Calculated properties

Formula, Space group, System, measured, Functional, Remark, VBM depth below vacuum [eV]
AuScO2(10-10) surface, "P63/mmc, hexagonal", 5.6-Å-thick slab, -, WC, -, 5.46
beta-GaS, P63/mmc, "sheet, 1 layer", GaS (P63/mmc): ionisation energy = 6.5 eV, PBEsol+D3, -, 6.28
MoSSe, "Pm, monoclinic", "isolated sheet, thickness 1 layer", -, HSE06@PBE, doubtful, 6.13
Si2N2O(010) surface, "Cmc21, orthorhombic", 5.5-Å-thick slab, -, DFT (PBEsol), -, 6.41
ZrSnN2Cl2, C2/m, "sheet, 2 layers", -, HSE06@PBE, -, 7.84
CrTaO4, Cmmm, "(010) surface, 6.6 Å film", -, DFT (PBEsol), -, 5.00
cristobalite-type GeO2(001) surface, "P41212, tetragonal", 9.1-Å-thick slab, -, SCAN, -, 8.46
Ta2O5, Cmmm, "(010) surface, 13.0 Å film", -, LAK, -, 5.89
KI, -, "slab model of the (001) surface, ca. 11 Å thick, outermost potassium exchanged for sodium", -, optB88-vdW, -, 5.97
zinc-blende SnC, F-43m, "(110) surface, 5.4 Å film, hydrogen-capped", -, DFT (PBE), -, 4.74
GaAl3As3Sb(010) surface, "Cm, monoclinic", 10.2-Å-thick slab, -, PBE+D3(BJ), -, 4.95
TiSnO4, Pmn21, "(100) surface, 6.2 Å film", -, DFT (PBEsol), -, 6.78
WMoS3Te, Pmn21, "sheet, 2 layers", -, vdW-DF2, doubtful, 6.15
ZrSSe, C2/m, "sheet, 1 layer", -, HSE06@PBE, -, 6.35
BiSbSeTe2, "C2/m, monoclinic", "isolated sheet, 2-layer-thick film", -, r²SCAN+D3(BJ), -, 5.14
chalcopyrite CdGeAs2(110) surface, -, 4.2-Å-thick slab, -, DFT (PBEsol), -, 5.36